According to PET-MAD-S 1.6 (machine-learned potential), Ca3Ag6Sn5Si (Fmm2, no. 42) has a Voigt–Reuss–Hill shear modulus of 18.40 GPa, an aggregate Young's modulus Y (VRH) of 50.02 GPa, a highest phonon frequency at q = 0 for the cell used in the calculation of 320.4 1/cm, a mixing energy relative to CaAg2Si2 and CaAg2Sn2 in the I4/mmm structure of 11.63 meV per atom, a Poisson's ratio (Voigt–Reuss–Hill average) of 0.359 and a polycrystalline longitudinal sound velocity of 3.589 km s⁻¹.
At the DFT (PBEsol) level, KInH (R-3m, no. 166) shows a Voigt–Reuss–Hill shear modulus of 12.71 GPa, an aggregate Young's modulus Y (VRH) of 31.41 GPa, a second-order elastic constant C11 of 44.57 GPa, a second-order elastic constant C12 of 12.01 GPa, a second-order elastic constant C13 of 8.36 GPa and a second-order elastic constant C33 of 33.75 GPa.
According to SevenNet-l3i5 (machine-learned potential), Sc6ON4 (C2/m) has a Voigt–Reuss–Hill shear modulus of 95.56 GPa, an aggregate Young's modulus Y (VRH) of 238.8 GPa, a highest phonon frequency at q = 0 for the cell used in the calculation of 539.3 1/cm, a mixing energy relative to Sc6N5 and Sc6O5 in the C2/m structure of -14.68 meV per atom, a Poisson's ratio (Voigt–Reuss–Hill average) of 0.250 and a polycrystalline longitudinal sound velocity of 8.386 km s⁻¹.
According to r2SCAN meta-GGA, ordered Cd0.6Zn0.4Se (Cm, no. 8) has a Voigt–Reuss–Hill shear modulus of 19.75 GPa, an aggregate Young's modulus Y (VRH) of 53.05 GPa, a Poisson's ratio (Voigt–Reuss–Hill average) of 0.343, a polycrystalline longitudinal sound velocity of 3.887 km s⁻¹, a polycrystalline shear wave velocity of 1.901 km s⁻¹ and an elastic Debye temperature θD of 214.0 K.
At the PET-OMat-S (machine-learned potential) level, Rh2Zn4GeSi (P-6m2, no. 187) shows a Voigt–Reuss–Hill shear modulus of 53.81 GPa, an aggregate Young's modulus Y (VRH) of 141.2 GPa, a second-order elastic constant C11 of 227.1 GPa, a second-order elastic constant C12 of 128.1 GPa, a second-order elastic constant C13 of 59.08 GPa and a second-order elastic constant C33 of 196.9 GPa.
According to PET-OMat-S (machine-learned potential), Ag4Al3GaTe8 (Cm, no. 8) has a Voigt–Reuss–Hill shear modulus of 13.05 GPa, an aggregate Young's modulus Y (VRH) of 35.08 GPa, a highest phonon frequency at q = 0 for the cell used in the calculation of 330.4 1/cm, a mixing energy relative to AgAlTe2 and AgGaTe2 in the Pmn21 structure of -0.661 meV per atom, a Poisson's ratio (Voigt–Reuss–Hill average) of 0.345 and a polycrystalline longitudinal sound velocity of 3.251 km s⁻¹.
According to MACE-MPA-0 (machine-learned potential), Mn3Pt2Ni5 (Pmmm, no. 47) (remark: doubtful: it relaxed to a cell whose proportions differ from the given one's by over 8%) has a Voigt–Reuss–Hill shear modulus of 69.70 GPa, an aggregate Young's modulus Y (VRH) of 182.4 GPa, a Poisson's ratio (Voigt–Reuss–Hill average) of 0.309, a polycrystalline longitudinal sound velocity of 4.776 km s⁻¹, a polycrystalline shear wave velocity of 2.512 km s⁻¹ and an elastic Debye temperature θD of 357.9 K.
At the MACE-MPA-0 (machine-learned potential) level, ScZrCoZn (F-43m, no. 216) shows a Voigt–Reuss–Hill shear modulus of 34.72 GPa, an aggregate Young's modulus Y (VRH) of 93.93 GPa, a second-order elastic constant C11 of 151.8 GPa, a second-order elastic constant C12 of 83.70 GPa, a second-order elastic constant C44 of 35.18 GPa and a Poisson's ratio (Voigt–Reuss–Hill average) of 0.353.